First-principles data

Compound & Space group & Case & Functional & Remark & Result \\
\hline
OsAl & Pm-3m & Ti migration by the vacancy mechanism, starting from Ti on Os's site and a vacancy of Os, whose lowest pair has Ti moved to Al's site & r2SCAN meta-GGA & - & Bader charge of Ti (at the transition state) 1.40 e; magnetic moment of Ti (at the transition state) 0 μB; relaxation volume (at the transition state) 7.9 Å³; shortest Ti-Os distance (at the transition state) 2.42 Å; shortest Ti-Al distance (at the transition state) 2.77 Å \\
bare anatase TiO2(101) & - & surface Ti atom (bonded to 5 O, and to F of the adsorbate; 0.9 Å below the adsorbate-free surface's top heavy atom; one of 2 alike) beside reacted hexafluorobutadiene (rearranged), coverage 0.86 per nm² & r2SCAN on r2SCAN+rVV10 geometries & other products may be lower & Bader charge of Ti (ground state) 2.27 e; Bader charge of Ti (with the core hole, counting its charge) 2.07 e \\
clean TiN(100) surface & - & surface Ti atom (bonded to 5 N and H; 0.1 Å below the adsorbate-free surface's top heavy atom; one of 2 alike) beside intact adsorbed SiH2, areal coverage of 0.86 per square nanometer & r2SCAN on r2SCAN+rVV10 geometries & - & Bader charge of Ti (ground state) 1.81 e; Bader charge of Ti (with the core hole, counting its charge) 1.43 e \\
pristine C54 TiSi$_{2}$(001) & - & surface Ti atom (bonded to 8 Si, and to C of the adsorbate; level with the adsorbate-free surface's top heavy atom) beside reacted SiMe3F (split into C3H9Si (on Si and Ti) and F (on Ti)), areal coverage of 0.64 per square nanometer & r2SCAN on r2SCAN+rVV10 geometries & the thin slab distorts; the surface is metastable, as it has a lower form; other products may be lower & Bader charge of Ti (ground state) 1.26 e; Bader charge of Ti (with the core hole, counting its charge) 0.86 e \\